Simulation summary

Calculations on CdCa₂As₂ [Cmc2₁] with r2SCAN+rVV10 and r2SCAN yield an elastic constant (C44) of 28.0 GPa, an elastic constant (C55) of 38.4 GPa and an elastic constant (C66) of 39.8 GPa.

Calculations on RuFeHfSi [F4̄3m] with r2SCAN yield an elastic constant (C11) of 423 GPa, an elastic constant (C12) of 142 GPa and an elastic constant (C44) of 109 GPa.

Calculations on Ga₅Y₃SiO₁₄ [P3] with r2SCAN yield an elastic constant (C11) of 188 GPa, an elastic constant (C12) of 119 GPa, an elastic constant (C13) of 103 GPa, an elastic constant (C33) of 314 GPa, an elastic constant (C44) of 35.6 GPa and an elastic constant (C14) of 6.7 GPa.

With r2SCAN+U and HSE06, we obtain for Ca₂CrO₇P [Cm] an elastic constant (C44) of 43.7 GPa, an elastic constant (C55) of 51.2 GPa, an elastic constant (C66) of 28.9 GPa, an elastic constant (C15) of -7.2 GPa, an elastic constant (C25) of 23.9 GPa and an elastic constant (C35) of 3.9 GPa.

Calculations on LaHfO2N [I212121] with r2SCAN yield an elastic constant (C44) of 89.8 GPa, an elastic constant (C55) of 96.6 GPa and an elastic constant (C66) of 86.7 GPa.

Calculations on Nb₂TlPS₁₀ [Pc] with r2SCAN+rVV10 and r2SCAN yield an elastic constant (C44) of 16.8 GPa, an elastic constant (C55) of 16.7 GPa, an elastic constant (C66) of 8.8 GPa, an elastic constant (C15) of 1.1 GPa, an elastic constant (C25) of 2.0 GPa and an elastic constant (C35) of -16.6 GPa.

With r2SCAN, we obtain for Mg3Ga2S6 [R3] an elastic constant (C15) of 0.4 GPa.

Calculations on VIn₂O₅ [Pna2₁] with PBEsol+U yield an elastic constant (C44) of 80.5 GPa, an elastic constant (C55) of 78.8 GPa and an elastic constant (C66) of 76.5 GPa.

Calculations on ordered BaW₀.₅Mo₀.₅O₄ [I4̄] with r2SCAN yield an elastic constant (C11) of 98.3 GPa, an elastic constant (C12) of 56.9 GPa, an elastic constant (C13) of 44.9 GPa, an elastic constant (C33) of 86.3 GPa, an elastic constant (C44) of 28.6 GPa and an elastic constant (C66) of 35.0 GPa.

Calculations on AuSiAs [C2] with r2SCAN yield an elastic constant (C11) of 92.2 GPa, an elastic constant (C12) of 58.5 GPa, an elastic constant (C13) of 76.3 GPa, an elastic constant (C22) of 233 GPa, an elastic constant (C23) of 72.0 GPa and an elastic constant (C33) of 169 GPa.

Calculations on CuAu-ordered AlCuS₂ with r2SCAN yield an elastic constant (C11) of 158 GPa, an elastic constant (C12) of 45.1 GPa, an elastic constant (C13) of 71.8 GPa, an elastic constant (C33) of 117 GPa, an elastic constant (C44) of 49.4 GPa and an elastic constant (C66) of 21.8 GPa.

Calculations on GdCrO4 [I4122] with r2SCAN+U and HSE06 yield an elastic constant (C11) of 222 GPa, an elastic constant (C12) of 57.0 GPa, an elastic constant (C13) of 88.2 GPa, an elastic constant (C33) of 312 GPa, an elastic constant (C44) of 46.7 GPa and an elastic constant (C66) of 13.6 GPa.

With r2SCAN, we obtain for chalcopyrite BeSiAs₂ an elastic constant (C11) of 147 GPa, an elastic constant (C12) of 51.8 GPa, an elastic constant (C13) of 52.4 GPa, an elastic constant (C33) of 149 GPa, an elastic constant (C44) of 77.9 GPa and an elastic constant (C66) of 77.3 GPa.

Calculations on ZnLi₂SiO₄ [Pmn2₁] with r2SCAN yield an elastic constant (C44) of 45.6 GPa, an elastic constant (C55) of 50.2 GPa and an elastic constant (C66) of 45.1 GPa.

With r2SCAN+rVV10 and r2SCAN, we obtain for CaB₂N₂H₁₀ [C2] an elastic constant (C46) of -0.7 GPa.

Calculations on CrCsP₂S₇ [C2] with r2SCAN and HSE06 yield an elastic constant (C44) of 1.8 GPa, an elastic constant (C55) of 7.0 GPa, an elastic constant (C66) of 22.7 GPa, an elastic constant (C15) of -0.3 GPa, an elastic constant (C25) of -2.5 GPa and an elastic constant (C35) of 0.4 GPa.